First-principles data

Si(100)(2×1)-H, one H atop each dimer atom, etch step (*Si)2(*SiH)GeH + H2O2(g) → (*Si)2GeH(OH) + *SiH(OH) (H2O2 breaking the Ge-Si dimer bond; Ge in place of the reacting Si atom), A = 1.18 nm² per surface cell | r2SCAN+rVV10 (remark: not checked against measurements) | reactant adsorption energy before reaction (negative means binding) -0.25 eV | reaction energy from the separated reactants to the product -4.58 eV
OH-covered a-SiO$_2$ with 4.1 OH nm⁻², reaction O-H* + Si2H6 → O-SiH3* + SiH4 (first ligand exchange), lateral cell area of 1.45 nm² | RPBE//r2SCAN+rVV10 (remark: not checked against measurements; one patch of a glass that a learned potential made) | reactant adsorption energy (negative if bound) 0.21 eV | net reaction energy including product desorption, from separated reactants to separated products -0.66 eV | energy of reaction from isolated reactants to adsorbed products, before any product desorbs -0.56 eV | desorption energy E$_{des}$ (gaseous product) -0.11 eV